Mo4S7Te (P3m1, no. 156), neutral missing Mo atom (v_{Mo}) (site 4 of 4), 36-atom cell, from the pure elements / SOGGA11 (remark: doubtful: it includes the strain energy of another functional's geometry) / formation energy 4.10 eV
CaPdCuZn (R3m, no. 160) / GGA-PBEsol / calculated band gap 0.00 eV